Calculated properties

Compound  Symmetry  System  Theory  Remark  Result
FeNi3B4  #6  -  GGA-PBEsol  -  min. B–1NN distance 1.781 Å; longest B bond length in the first coordination shell 1.811 Å
Mn2ZnS3  #12  Immm order  HSE03  not the ground state  max. atomic spin moment m_s 4.464 μB
BaSrSb4O12  #10  +2.25% uniaxial strain along [100], other dimensions held  GGA-PBEsol  doubtful  ΔE vs. the undeformed cell 4.675 meV per atom
NiCu3  #166  +2% biaxial strain in the (0001) plane, other dimensions held  CHGNet 0.3.0 (machine-learned potential)  -  ΔE vs. the undeformed cell 10.45 meV per atom; ⟨σ_∥⟩ (tension positive) 6.662 GPa